First-principles data

MoReS2Se2 [Cm], biaxially strained by +3% in the (100) plane, cell otherwise fixed
functional: PBE+D3(BJ)
average nearest-neighbor distance: 2.433 Å
shortest center-to-vertex distance in the Se coordination polyhedron: 2.540 Å
distance from Se to its farthest first-shell neighbor: 2.605 Å

HfZrSn2O8 [C2/m], cell parameters taken from HfZrTi2O8
functional: DFT-PBE
average nearest-neighbor distance: 2.037 Å
Sn-site bond length averaged over the 6 nearest neighbours: 2.041 Å

Lu [P63/mmc], -2.25% uniaxial deformation along [0001], cell otherwise fixed
functional: DFT-PBE
average nearest-neighbor distance: 3.352 Å
shortest center-to-vertex distance in the Lu coordination polyhedron: 3.352 Å
distance from Lu to its farthest first-shell neighbor: 3.503 Å

ordered CdSe0.4Te0.6 [R3m], [1-100]–[11-20] shear strain: +2.25%
functional: DFT-PBE
average nearest-neighbor distance: 2.753 Å
shortest center-to-vertex distance in the Se coordination polyhedron: 2.684 Å
distance from Se to its farthest first-shell neighbor: 2.761 Å

MgZn5Se6 [P3m1], biaxially strained by +1.6% in the (10-10) plane, cell otherwise fixed
functional: DFT (LDA)
average nearest-neighbor distance: 2.451 Å
shortest center-to-vertex distance in the Se coordination polyhedron: 2.442 Å
distance from Se to its farthest first-shell neighbor: 2.599 Å

CdNiTe2 [R-3m], cell parameters taken from MnNiTe2
functional: DFT-PBEsol
average nearest-neighbor distance: 2.631 Å
Cd-site bond length averaged over the 6 nearest neighbours: 2.881 Å

Bi2ScAlO6 [R3], cell parameters taken from Bi2FeAlO6
functional: DFT-PBEsol
average nearest-neighbor distance: 2.003 Å
Sc-site bond length averaged over the 6 nearest neighbours: 2.069 Å

NaLaTi2O6 [I-42m], +2.4% biaxial strain in the (100) plane, other dimensions held
functional: DFT-PBE
average nearest-neighbor distance: 2.108 Å
shortest center-to-vertex distance in the Ti coordination polyhedron: 1.984 Å
distance from Ti to its farthest first-shell neighbor: 2.025 Å

ZrTiGe2 [Amm2], +1.5% uniaxial strain along [100], other dimensions held
functional: DFT-PBE
average nearest-neighbor distance: 2.688 Å
shortest center-to-vertex distance in the Ge coordination polyhedron: 2.652 Å
distance from Ge to its farthest first-shell neighbor: 3.262 Å

ScN [P63mc], on the lattice of InN
functional: DFT-PBE
average nearest-neighbor distance: 2.174 Å
Sc-site bond length averaged over the 4 nearest neighbours: 2.187 Å

Re3Co3Pt2 [P-6m2], [11-20]–[0001] shear strain: +2.25%
functional: DFT-PBEsol
average nearest-neighbor distance: 2.562 Å
shortest center-to-vertex distance in the Pt coordination polyhedron: 2.589 Å
distance from Pt to its farthest first-shell neighbor: 2.693 Å

MgZrSb2 [R-3m], cell parameters taken from MgZrBi2
functional: DFT-PBEsol
average nearest-neighbor distance: 2.977 Å
Sb-site bond length averaged over the 6 nearest neighbours: 2.995 Å

Al2Cu [P-3m1], +1.5% uniaxial strain along [1-100], other dimensions held
functional: DFT-PBEsol
average nearest-neighbor distance: 2.552 Å
shortest center-to-vertex distance in the Cu coordination polyhedron: 2.552 Å
distance from Cu to its farthest first-shell neighbor: 2.880 Å

AgCl [I41/amd]
functional: DFT-PBEsol
remark: doubtful
average nearest-neighbor distance: 2.347 Å
cell parameter along the c axis: 9.561 Å
Ag-site bond length averaged over the 2 nearest neighbours: 2.347 Å

Sc5AlN6 [C2/m], +2% biaxial strain in the (001) plane, other dimensions held
functional: DFT-PBE
average nearest-neighbor distance: 2.227 Å
shortest center-to-vertex distance in the N coordination polyhedron: 2.194 Å
distance from N to its farthest first-shell neighbor: 2.362 Å

Ba2TiVS6 [P-3m1], biaxially strained by +2.25% in the (0001) plane, cell otherwise fixed
functional: DFT-PBEsol
average nearest-neighbor distance: 2.577 Å
shortest center-to-vertex distance in the Ba coordination polyhedron: 3.370 Å
distance from Ba to its farthest first-shell neighbor: 3.473 Å

Sr2HfSnO6 [I4/m], on the lattice of Sr2TiSnO6
functional: DFT-PBEsol
average nearest-neighbor distance: 2.110 Å
Hf-site bond length averaged over the 6 nearest neighbours: 2.029 Å

SnSi5Ge6 [Pmm2], -1.5% uniaxial deformation along [100], cell otherwise fixed
functional: DFT-PBEsol
average nearest-neighbor distance: 2.402 Å
shortest center-to-vertex distance in the Ge coordination polyhedron: 2.377 Å
distance from Ge to its farthest first-shell neighbor: 2.602 Å

ZnSiN2 [Pna21], cell parameters taken from ZnGeN2
functional: DFT-PBEsol
average nearest-neighbor distance: 1.864 Å
Si-site bond length averaged over the 4 nearest neighbours: 1.795 Å

Hg3SSeTe [P3m1], on the lattice of Cd3SSeTe
functional: DFT-PBE
average nearest-neighbor distance: 2.659 Å
Hg-site bond length averaged over the 4 nearest neighbours: 2.712 Å

PbLi2Sn [Fm-3m], [110]–[001] shear strain: +4.5%
functional: DFT-PBE
average nearest-neighbor distance: 2.971 Å
shortest center-to-vertex distance in the Li coordination polyhedron: 2.967 Å
distance from Li to its farthest first-shell neighbor: 3.117 Å

ordered W0.25Mo0.75N [C2/m], +3% uniaxial deformation along [010], cell otherwise fixed
functional: DFT (r2SCAN)
average nearest-neighbor distance: 2.174 Å
shortest center-to-vertex distance in the N coordination polyhedron: 2.161 Å
distance from N to its farthest first-shell neighbor: 2.240 Å

RuCo2NiSi8 [C2/m], biaxially strained by +2% in the (100) plane, cell otherwise fixed
functional: DFT (r2SCAN)
average nearest-neighbor distance: 2.335 Å
shortest center-to-vertex distance in the Co coordination polyhedron: 2.300 Å
distance from Co to its farthest first-shell neighbor: 2.375 Å

CdInAlO4, ultrathin sheet
functional: DFT-PBE
average nearest-neighbor distance: 1.972 Å
thickness between the outermost atoms: 7.697 Å
length of lattice vector a: 3.294 Å
mean first-shell distance at the O site: 2.071 Å